Calculated properties

DFT (r2SCAN) gives amorphous SiO2/largely crystalline HfO2 with an oxide layer of 75% Rb and 25% Ga (remark: a learned potential made the glass) a threshold voltage shift of -1.394 V, an extra thickness of 2.708 Å and a (E − E_crystalline oxide) per cation of -1.465 eV.

DFT (r2SCAN) gives the amorphous SiO2/largely crystalline HfO2 stack with an Bi–La oxide layer, 50% Bi and 50% La (remark: a learned potential made the glass) a threshold voltage shift of -0.727 V, an extra thickness of 3.036 Å and a (E − E_crystalline oxide) per cation of -0.474 eV.

DFT (r2SCAN) predicts that the amorphous SiO2/largely crystalline HfO2 stack with an Ba–Dy oxide layer, 50% Ba and 50% Dy (remark: a learned potential made the glass) has a threshold voltage shift of -0.980 V, an extra thickness of 2.804 Å and a (E − E_crystalline oxide) per cation of -0.882 eV.

DFT (r2SCAN) gives amorphous SiO2/largely crystalline HfO2 with an oxide layer of 50% La and 50% Zr (remark: a learned potential made the glass) a threshold voltage shift of -0.437 V, an extra thickness of 2.801 Å and a (E − E_crystalline oxide) per cation of -0.089 eV.